DFT results

With PBEsol, we obtain for a (11-20) slab of AuPd (roughly 8 Å in thickness, a {110} face of the cubic parent, outermost palladium substituted with nickel) an average distance from each atom to its closest neighbor of 2.610 Å, a vertical distance between the top and bottom atoms of 6.947 Å and a shortest interatomic distance between a substituted site and the remainder of the film of 2.458 Å.